Computed values

Formula	Space group	Case	Method	Remark	Result
4H-SiC	No. 186	point defect Zn(C), 4H, hexagonal C site, charge state -1, 1 unpaired electron, defect concentration 1×10²⁰ cm⁻³, free-carrier scattering neglected	PBEsol (partly with r2SCAN force constants) + T-matrix and Boltzmann transport	the same calculation in r2SCAN missed its lab check on dopants that give free carriers; the defect's scattering is probably a little low; leaves out scattering by the defect's spin or reorientation; rough, as its electronic state depends on the k-points; sensitive to a small gap between the defect's levels	mean phonon relaxation rate due to defect scattering at 2 THz 4.9 ns⁻¹; mean phonon relaxation rate due to defect scattering at 3 THz 100 ns⁻¹; mean phonon relaxation rate due to defect scattering at 4 THz 450 ns⁻¹; mean phonon relaxation rate due to defect scattering at 6 THz 210 ns⁻¹; mean phonon relaxation rate due to defect scattering at 8 THz 200 ns⁻¹; mean phonon relaxation rate due to defect scattering at 12 THz 160 ns⁻¹
cubic BAs	No. 216	point defect Mg(B), q = -1, defect density 1×10²⁰ cm⁻³, without phonon-carrier scattering	r2SCAN + T-matrix and Boltzmann transport	this method missed its lab check on dopants that give free carriers	mean phonon relaxation rate due to defect scattering at 1.5 THz 0.64 ns⁻¹; mean phonon relaxation rate due to defect scattering at 2 THz 2.5 ns⁻¹; mean phonon relaxation rate due to defect scattering at 3 THz 92 ns⁻¹; mean phonon relaxation rate due to defect scattering at 4 THz 110 ns⁻¹; mean phonon relaxation rate due to defect scattering at 6 THz 79 ns⁻¹; mean phonon relaxation rate due to defect scattering at 8 THz 57 ns⁻¹
cubic diamond (C)	-	point defect O(C), neutral defect with 2 unpaired electrons, concentration 1 × 10²⁰ cm⁻³	PBEsol (partly with r2SCAN force constants) + T-matrix and Boltzmann transport	the same calculation in r2SCAN missed its lab check; leaves out scattering by the defect's spin or reorientation; from a small supercell, whose images affect the defect strongly	mean phonon relaxation rate due to defect scattering at 4 THz 0.29 ns⁻¹; mean phonon relaxation rate due to defect scattering at 6 THz 1.7 ns⁻¹; mean phonon relaxation rate due to defect scattering at 8 THz 7.3 ns⁻¹; mean phonon relaxation rate due to defect scattering at 12 THz 160 ns⁻¹; mean phonon relaxation rate due to defect scattering at 16 THz 130 ns⁻¹; mean phonon relaxation rate due to defect scattering at 24 THz 99 ns⁻¹
zinc-blende Ge0.5Si0.5	-	point defect W(Ge), 1×10²⁰ neutral defects per cm³, each with 2 unpaired electrons, host modeled as ordered	HSE06 (partly with r2SCAN force constants) + T-matrix and Boltzmann transport	the same calculation in r2SCAN missed its lab check; leaves out scattering by the defect's spin or reorientation; from a small supercell, whose images affect the defect strongly; the real, disordered material conducts heat much less well	mean phonon relaxation rate due to defect scattering at 0.5 THz 0.043 ns⁻¹; mean phonon relaxation rate due to defect scattering at 1 THz 0.85 ns⁻¹; mean phonon relaxation rate due to defect scattering at 1.5 THz 7.5 ns⁻¹; mean phonon relaxation rate due to defect scattering at 2 THz 140 ns⁻¹; mean phonon relaxation rate due to defect scattering at 3 THz 110 ns⁻¹; mean phonon relaxation rate due to defect scattering at 4 THz 67 ns⁻¹
cubic BN	-	point defect Mo(B), charge state +1, 2 unpaired electrons, free-carrier scattering neglected, defect concentration 1 × 10²⁰ cm⁻³	r2SCAN + T-matrix and Boltzmann transport	this method missed its lab check on dopants that give free carriers; the defect's scattering is probably a little low; leaves out scattering by the defect's spin or reorientation	mean phonon relaxation rate due to defect scattering at 3 THz 4.9 ns⁻¹; mean phonon relaxation rate due to defect scattering at 4 THz 100 ns⁻¹; mean phonon relaxation rate due to defect scattering at 6 THz 110 ns⁻¹; mean phonon relaxation rate due to defect scattering at 8 THz 52 ns⁻¹; mean phonon relaxation rate due to defect scattering at 12 THz 74 ns⁻¹; mean phonon relaxation rate due to defect scattering at 16 THz 110 ns⁻¹
GaP	-	point defect Mg(Ga), q = -1, defect density 1×10²⁰ cm⁻³, without phonon-carrier scattering	PBEsol (partly with r2SCAN force constants) + T-matrix and Boltzmann transport	the same calculation in r2SCAN missed its lab check on dopants that give free carriers; the defect's scattering is probably a little low	mean phonon relaxation rate due to defect scattering at 0.5 THz 0.016 ns⁻¹; mean phonon relaxation rate due to defect scattering at 1 THz 0.26 ns⁻¹; mean phonon relaxation rate due to defect scattering at 1.5 THz 1.6 ns⁻¹; mean phonon relaxation rate due to defect scattering at 2 THz 9.1 ns⁻¹; mean phonon relaxation rate due to defect scattering at 3 THz 29 ns⁻¹
AlN	-	point defect Sn(Al), q = +1, defect density 1×10²⁰ cm⁻³, without phonon-carrier scattering	HSE06 (partly with r2SCAN force constants) + T-matrix and Boltzmann transport	the same calculation in r2SCAN missed its lab check on dopants that give free carriers; the defect's scattering is probably a little low	mean phonon relaxation rate due to defect scattering at 2 THz 2.3 ns⁻¹; mean phonon relaxation rate due to defect scattering at 3 THz 27 ns⁻¹; mean phonon relaxation rate due to defect scattering at 4 THz 320 ns⁻¹; mean phonon relaxation rate due to defect scattering at 6 THz 110 ns⁻¹; mean phonon relaxation rate due to defect scattering at 8 THz 74 ns⁻¹; mean phonon relaxation rate due to defect scattering at 12 THz 67 ns⁻¹
bixbyite In2O3	No. 206	point defect Cu(i), q = +1, defect density 1×10²⁰ cm⁻³, without phonon-carrier scattering	HSE06 (partly with r2SCAN force constants) + T-matrix and Boltzmann transport	the same calculation in r2SCAN missed its lab check on dopants that give free carriers; the defect's scattering is probably a little low	mean phonon relaxation rate due to defect scattering at 0.5 THz 0.39 ns⁻¹; mean phonon relaxation rate due to defect scattering at 1 THz 14 ns⁻¹; mean phonon relaxation rate due to defect scattering at 1.5 THz 330 ns⁻¹; mean phonon relaxation rate due to defect scattering at 2 THz 91 ns⁻¹; mean phonon relaxation rate due to defect scattering at 3 THz 81 ns⁻¹; mean phonon relaxation rate due to defect scattering at 4 THz 76 ns⁻¹
MgO	Fm-3m	B on Mg's site, charge -1, B relaxed off the site, no free-carrier scattering, 1e20 defects/cm³	HSE06 (partly with r2SCAN force constants) + T-matrix and Boltzmann transport	the same calculation in r2SCAN missed its lab check on dopants that give free carriers; the defect's scattering is probably a little low	mean phonon relaxation rate due to defect scattering at 2 THz 1.1 ns⁻¹; mean phonon relaxation rate due to defect scattering at 3 THz 7.5 ns⁻¹; mean phonon relaxation rate due to defect scattering at 4 THz 48 ns⁻¹; mean phonon relaxation rate due to defect scattering at 6 THz 190 ns⁻¹; mean phonon relaxation rate due to defect scattering at 8 THz 170 ns⁻¹; mean phonon relaxation rate due to defect scattering at 12 THz 220 ns⁻¹
ZnInGaO4	R3m	B on In's site, ordered model, neutral, B relaxed off the site, like an interstitial beside a vacancy, 1e20 defects/cm³	r2SCAN + T-matrix and Boltzmann transport	this method missed its lab check; the real, disordered material conducts heat much less well	mean phonon relaxation rate due to defect scattering at 0.5 THz 0.12 ns⁻¹; mean phonon relaxation rate due to defect scattering at 1 THz 1.8 ns⁻¹; mean phonon relaxation rate due to defect scattering at 1.5 THz 9.8 ns⁻¹; mean phonon relaxation rate due to defect scattering at 2 THz 29 ns⁻¹; mean phonon relaxation rate due to defect scattering at 3 THz 87 ns⁻¹; mean phonon relaxation rate due to defect scattering at 4 THz 130 ns⁻¹
corundum-type Ga2O3	-	point defect Y(Ga), neutral, defect concentration 1 × 10²⁰ cm⁻³	r2SCAN + T-matrix and Boltzmann transport	this method missed its lab check	mean phonon relaxation rate due to defect scattering at 1.5 THz 0.93 ns⁻¹; mean phonon relaxation rate due to defect scattering at 2 THz 3.8 ns⁻¹; mean phonon relaxation rate due to defect scattering at 3 THz 67 ns⁻¹; mean phonon relaxation rate due to defect scattering at 4 THz 86 ns⁻¹; mean phonon relaxation rate due to defect scattering at 6 THz 40 ns⁻¹; mean phonon relaxation rate due to defect scattering at 8 THz 87 ns⁻¹
beta-Si3N4	No. 176	point defect Sn(Si), q = -2, Sn relaxed into a vacancy–Sn_i-like complex, phonon–electron scattering omitted, n_def = 1 × 10^20 cm^-3	HSE06 (partly with r2SCAN force constants) + T-matrix and Boltzmann transport	the same calculation in r2SCAN missed its lab check on dopants that give free carriers; the defect's scattering is probably a little low; this method makes the pure crystal's conductivity far too high	mean phonon relaxation rate due to defect scattering at 2 THz 4.0 ns⁻¹; mean phonon relaxation rate due to defect scattering at 3 THz 230 ns⁻¹; mean phonon relaxation rate due to defect scattering at 4 THz 81 ns⁻¹; mean phonon relaxation rate due to defect scattering at 6 THz 140 ns⁻¹; mean phonon relaxation rate due to defect scattering at 8 THz 200 ns⁻¹; mean phonon relaxation rate due to defect scattering at 12 THz 160 ns⁻¹